Calculated properties

[DFT (r2SCAN)] Ag3AsSe3 (space group R3c, rhombohedral): occupation n_4d per Ag atom = 9.8, occupied Ag 4d band centre relative to the VBM = -4.06 eV, occupation n_4s per As atom = 1.8, occupied As 4s band centre relative to the VBM = -11.13 eV, occupation n_4p per As atom = 2.9, occupation n_4p per Se atom = 4.6
[DFT (r2SCAN)] Ni2RhSb (space group C2/m, monoclinic): occupation n_3d per Ni atom = 8.9, occupied Ni 3d band center relative to the Fermi level = -1.80 eV, occupation n_4d per Rh atom = 8.5, occupied Rh 4d band center relative to the Fermi level = -2.93 eV, occupation n_5s per Sb atom = 1.5, occupied Sb 5s band center relative to the Fermi level = -11.13 eV
[DFT (r2SCAN)] Nb2CrRu (space group Fm-3m, cubic): occupation n_4d per Nb atom = 4.1, occupied Nb 4d band center relative to the Fermi level = -2.95 eV, occupation n_3d per Cr atom = 5.2, occupied Cr 3d band center relative to the Fermi level = -1.69 eV, occupation n_4d per Ru atom = 7.2, occupied Ru 4d band center relative to the Fermi level = -3.55 eV
[DFT (r2SCAN)] Sc6BiP4 (space group Cmcm, orthorhombic): occupation n_3p per P atom = 4.1, occupied P 3p band center relative to the Fermi level = -3.23 eV
[DFT (r2SCAN)] Ac2UAs2N2 (space group C2/m, monoclinic): occupation n_6d per Ac atom = 1.6, occupied Ac 6d band centre relative to the VBM = -2.77 eV, occupation n_5f per Ac atom = 0.4, occupied Ac 5f band centre relative to the VBM = -2.71 eV, occupation n_6d per U atom = 2.4, occupied U 6d band centre relative to the VBM = -3.12 eV
[DFT (r2SCAN)] TaW7 (space group Im-3m, cubic): occupation n_5d per Ta atom = 4.0, occupied Ta 5d band center relative to the Fermi level = -2.80 eV, occupation n_5d per W atom = 4.9, occupied W 5d band center relative to the Fermi level = -2.97 eV
[r2SCAN+U] Rb2U(PO4)2 (space group P-3, trigonal): occupation n_4p per Rb atom = 6.0, occupied Rb 4p band centre relative to the VBM = -10.56 eV, occupation n_6d per U atom = 1.4, occupied U 6d band centre relative to the VBM = -5.61 eV, occupation n_5f per U atom = 2.7, occupied U 5f band centre relative to the VBM = -1.02 eV
[r2SCAN+rVV10] NaAg5Cl8 (space group I-4, tetragonal): occupation n_4d per Ag atom = 9.7, occupied Ag 4d band center relative to the Fermi level = -2.56 eV, occupation n_3p per Cl atom = 5.5, occupied Cl 3p band center relative to the Fermi level = -2.81 eV
[r2SCAN+U] GdYb2VO6 (space group C2/m): occupation n_5d per Gd atom = 1.3, occupied Gd 5d band center relative to the Fermi level = -5.01 eV, occupation n_4f per Gd atom = 7.1, occupied Gd 4f band center relative to the Fermi level = -4.10 eV, occupation n_5d per Yb atom = 1.0, occupied Yb 5d band center relative to the Fermi level = -4.87 eV
[DFT (r2SCAN)] YAu2Bi (space group Fm-3m, cubic): occupation n_6p per Bi atom = 3.5, occupied Bi 6p band center relative to the Fermi level = -3.73 eV
[r2SCAN+U+rVV10] InV(BF4)F2 (space group P1): occupation n_2p per B atom = 0.8, occupied B 2p band centre relative to the VBM = -10.08 eV, occupation n_2p per F atom = 5.6, occupied F 2p band centre relative to the VBM = -6.86 eV
[DFT (r2SCAN)] TiNiPtGa (space group F-43m, cubic): occupation n_4s per Ga atom = 1.2, occupied Ga 4s band center relative to the Fermi level = -7.87 eV, occupation n_4p per Ga atom = 2.7, occupied Ga 4p band center relative to the Fermi level = -4.15 eV
[r2SCAN+rVV10] C24H26N4O6S2 (space group P-1, triclinic): occupation n_2p per N atom = 3.5, occupied N 2p band centre relative to the VBM = -6.36 eV, occupation n_3p per S atom = 1.4, occupied S 3p band centre relative to the VBM = -7.11 eV
[DFT (r2SCAN)] Ba3Au2In3 (space group Cmcm): occupation n_5p per Ba atom = 6.0, occupied Ba 5p band center relative to the Fermi level = -14.12 eV, occupation n_5d per Au atom = 9.7, occupied Au 5d band center relative to the Fermi level = -4.62 eV, occupation n_5s per In atom = 1.6, occupied In 5s band center relative to the Fermi level = -5.16 eV
[DFT (r2SCAN)] Zr2Mo3Ir (space group P6_3/mmc, hexagonal): occupation n_4d per Zr atom = 2.9, occupied Zr 4d band center relative to the Fermi level = -2.09 eV, occupation n_4d per Mo atom = 5.3, occupied Mo 4d band center relative to the Fermi level = -2.50 eV, occupation n_5d per Ir atom = 7.8, occupied Ir 5d band center relative to the Fermi level = -3.37 eV
[DFT (r2SCAN)] ScZnGe2 (space group I4/mmm, tetragonal): occupation n_3d per Sc atom = 2.1, occupied Sc 3d band center relative to the Fermi level = -2.31 eV, occupation n_3d per Zn atom = 9.9, occupied Zn 3d band center relative to the Fermi level = -7.84 eV, occupation n_4s per Ge atom = 1.5, occupied Ge 4s band center relative to the Fermi level = -8.56 eV
[DFT (r2SCAN)] YPt2ZnGa (space group I-4m2): occupation n_4d per Y atom = 1.9, occupied Y 4d band center relative to the Fermi level = -3.03 eV, occupation n_5d per Pt atom = 9.1, occupied Pt 5d band center relative to the Fermi level = -3.64 eV, occupation n_3d per Zn atom = 10, occupied Zn 3d band center relative to the Fermi level = -7.52 eV
[DFT (r2SCAN)] Ca3Ag (space group Pnma, orthorhombic): occupation n_4d per Ag atom = 9.9, occupied Ag 4d band center relative to the Fermi level = -5.14 eV
[DFT (r2SCAN)] ZrTaNb2Co2 (space group Fmm2, orthorhombic): occupation n_3d per Co atom = 7.9, occupied Co 3d band center relative to the Fermi level = -2.05 eV
[r2SCAN+rVV10] InBrCl4 (space group C2/c, monoclinic): occupation n_5s per In atom = 0.8, occupied In 5s band centre relative to the VBM = -6.55 eV, occupation n_5p per In atom = 1.4, occupation n_4p per Br atom = 4.9, occupied Br 4p band centre relative to the VBM = -1.47 eV, occupation n_3p per Cl atom = 5.3
[DFT (r2SCAN)] NiRu3As6P2 (space group P2/m, monoclinic): occupation n_3d per Ni atom = 8.8, occupied Ni 3d band center relative to the Fermi level = -3.10 eV, occupation n_4d per Ru atom = 7.3, occupied Ru 4d band center relative to the Fermi level = -3.27 eV, occupation n_4s per As atom = 1.7, occupied As 4s band center relative to the Fermi level = -11.72 eV
[DFT (r2SCAN)] BaRu2B2 (space group I4/mmm, tetragonal): occupation n_5p per Ba atom = 6.0, occupied Ba 5p band center relative to the Fermi level = -13.78 eV, occupation n_4d per Ru atom = 7.4, occupied Ru 4d band center relative to the Fermi level = -2.70 eV, occupation n_2p per B atom = 2.4, occupied B 2p band center relative to the Fermi level = -3.36 eV
[DFT (r2SCAN)] MgGaAl3 (space group P2_1/m, monoclinic): occupation n_4s per Ga atom = 1.2, occupied Ga 4s band center relative to the Fermi level = -6.34 eV, occupation n_4p per Ga atom = 2.5, occupied Ga 4p band center relative to the Fermi level = -3.45 eV, occupation n_3p per Al atom = 2.2, occupied Al 3p band center relative to the Fermi level = -4.03 eV
[r2SCAN+rVV10] Rb2TlAlSb2 (space group Ibam, orthorhombic): occupation n_5s per Sb atom = 1.6, occupied Sb 5s band centre relative to the VBM = -8.93 eV, occupation n_5p per Sb atom = 3.9, occupied Sb 5p band centre relative to the VBM = -2.19 eV